a shorted capacitor of tetragonal (P4mm) PbZr0.5Ti0.5O3 (001) between Cr(001) electrodes, 16 cation planes thick, ending in (Zr,Ti)O2 below and PbO above, ordered alloy, bcc Cr strained to fit the film, abrupt single-domain model, polarized toward the top interface, planes counted from the interface that the polarization points away from by r2SCAN+rVV10 (remark: not checked against measurements) → average Bader charge of the cations in cation plane 7 2.46 e, average Bader charge of the cations in cation plane 8 1.40 e, average Bader charge of the cations in cation plane 9 2.46 e, average Bader charge of the cations in cation plane 10 1.40 e, average Bader charge of the cations in cation plane 11 2.46 e, average Bader charge of the cations in cation plane 12 1.40 e
reaction Ru(tmm)(CO)3* → Ru(CO)3* + tmm* on Ru(10-15) precovered with 8.9 O per nm², 1.69 nm² cell, tmm: trimethylenemethane by harmonic transition-state theory on optB88-vdW//rev-vdW-DF2 (remark: the same calculation in rev-vdW-DF2 missed its lab check on clean surfaces' barriers; the layer has a lower arrangement that the search missed; the layer rearranges into a higher form than its reference, and a lower one may exist; the search may have missed a lower arrangement of the layer; may be too fast, as any rise to the separated fragments isn't counted) → log10 of the reactive sticking coefficient at 300 °C, neglecting site blocking by the layer 0.0
a-In–Ga–Zn–O with cation ratio In:Ga:Zn = 2:1:2, In atom (bonded to 5 O; 2.98 Å from the defect) at interstitial H (charge -1; as H on metal; nearest metals Zn at 1.6 Å, In at 2.1 Å, In at 2.6 Å, In at 3.0 Å and In at 3.4 Å) by HSE06 on r2SCAN geometries (remark: such values missed their lab check, which had only other elements; a learned potential made the glass; usually not the lowest form at this charge) → ¹¹⁵In NQCC (C_Q) 189 MHz
amorphous indium-zinc oxide (2:1 In:Zn), In atom (bonded to 6 O; to 5 O without the defect; 2.81 Å from the defect) at an O vacancy (charge 0; the missing O was bonded to 4 In; nearest metals In at 1.7 Å, In at 2.4 Å, In at 2.5 Å, In at 2.8 Å and Zn at 3.7 Å) by r2SCAN (remark: such values missed their lab check, which had only other elements; a learned potential made the glass; includes a lasting rearrangement of the glass) → ¹¹⁵In NQCC (C_Q) 334 MHz, EFG asymmetry parameter η 0.68